Calculated properties

Al3ScN4 in Pm-3m, no. 221
functional: LDA
Debye temperature ΘD from the average sound velocity: 1103 K

Pb2Sn2Te3Se in I4/mmm
functional: PET-OMat-S (machine-learned potential)
Debye temperature ΘD from the average sound velocity: 173.2 K